Computed values

[rev-vdW-DF2] TiHNCl* → TiHCl* + N* on TiN(100) (N/Ti-terminated) (remark: this method missed its lab check): E_TS − E_IS, with the adsorbed reactant as initial state = 2.97 eV
[PBEsol on rescaled RPBE geometries] Ni (nickel) (Fm-3m), He at an interstitial site, ferromagnetic, under 1 bar of He, if no compound forms (remark: not checked against measurements): log₁₀ c_eq (dissolved He atoms per host atom, T = 100 °C) = -68.2, log₁₀ c_eq (dissolved He atoms per host atom, T = 400 °C) = -40.3, log₁₀ c_eq (dissolved He atoms per host atom, T = 800 °C) = -27.4
[RPBE on r2SCAN+rVV10 geometries] one Zn atom on a substrate-free GaSe single layer with an isolated Se vacancy in the uppermost Se plane (remark: not checked against measurements; a lower state that displaces an atom of the sheet isn't counted): E_b for penetration through the sheet, from the most stable site = 1.28 eV
[DFT (r2SCAN)] amorphous oxide of Ga and Zn in the atomic ratio 2:1, Zn atom (bonded to 4 O; 2.09 Å from the defect) at an O vacancy holding one H (charge +1; as H on metal; the missing O was bonded to 2 Ga and 2 Zn; nearest metals Ga at 1.8 Å, Zn at 2.1 Å, Ga at 2.4 Å, Zn at 2.6 Å and Ga at 3.4 Å) (remark: such values missed their lab check; a learned potential made the glass; the sign means little, as η is near 1): C_Q (e²qQ/h) of ⁶⁷Zn = 29.0 MHz, quadrupole asymmetry parameter η = 1
[LAK on r2SCAN geometries] underdense amorphous InGaZnO₄ of density 5.53 g/cm³, H atom (of a hydroxyl; nearest O at 1.002 and 1.70 Å; its O has Ga at 1.90 Å (which has 4 O), Ga at 2.06 Å (5 O)) at an O vacancy holding two H (charge +2; as one H on metal and a hydroxyl; the missing O was bonded to 1 Ga and 2 Zn; nearest metals Ga at 2.1 Å, Zn at 2.2 Å, Zn at 2.5 Å, Zn at 3.3 Å and Ga at 3.9 Å) (remark: such values missed their lab check, which had only other elements; a learned potential made the glass): C_Q (e²qQ/h) of ²H = 0.185 MHz, quadrupole asymmetry parameter η = 0.08
[PBE0-D3(BJ) on r2SCAN+rVV10 geometries] amorphous SiO₂ structure of typical density obtained via bond-switching moves, reaction Si-O + NH3 → Si-NH2 + H-O of one molecule with one Si-O bond, one site chosen for a low-lying TS, d(Si–O) = 1.63 Å, ∠Si–O–Si = 131°, 4 O on the attacked Si, 2 Si on the leaving O (remark: the glass is a bond-switching model): calculated band gap E_g at Γ of the pristine host (no molecule present) = 8.31 eV, calculated supercell band gap at Γ with the unreacted molecule nearby = 7.80 eV, calculated gamma-point energy gap of the simulation cell at the TS geometry = 6.90 eV, calculated Γ-point band gap of the product supercell = 6.59 eV
[DFT (LDA)] P42/nmc tetragonal ZrO₂:(Gd,F), Gd on 6.25% of cation sites, F on 3.12% of anion sites, cell and ions relaxed to zero stress, single Zr₃₀Gd₂O₆₂F₂ SQS cell (remark: the same calculation in r2SCAN+rVV10 missed its lab check): one third of the trace of the static dielectric tensor at fixed strain = 37.5, smallest principal value of ε_r^S (static) = 21.7, ε_2^S (static, ε_1^S ≤ ε_2^S ≤ ε_3^S, principal values) = 44.3, greatest principal value of the static relative permittivity tensor at zero strain change = 46.5
[hybrid DFT (HSE06)] zinc blende boron phosphide (F-43m), C at an interstitial site (remark: a lower state may be missing; this method missed its lab check on levels): zero-phonon line (ZPL) for electron capture at q = +1 = 1.02 eV, reorganisation energy λ for electron capture by a centre of charge +1 = 0.16 eV, average phonon energy ⟨ħω⟩ for electron trapping at a defect of charge +1 = 74 meV, lower bound on the Huang–Rhys factor S for electron capture in charge state +1 = 2.1, classical barrier for electron capture by multiphonon emission at a center of charge +1 = 1.18 eV, luminescence band maximum for radiative capture of an electron by the defect with charge +1 = 0.86 eV